Simulation summary

Q: What does DFT (PBEsol) give for magnesium germanium nitride (space group P3m1) (-0.75% (0001) biaxial strain) (remark: doubtful)?
A: The shortest distance from N to its first shell of neighbours is 1.772 Å.

Q: What does DFT (PBE) give for SnGe3Si2N8 (space group Pm)?
A: The shortest distance from N to its first shell of neighbours is 1.753 Å.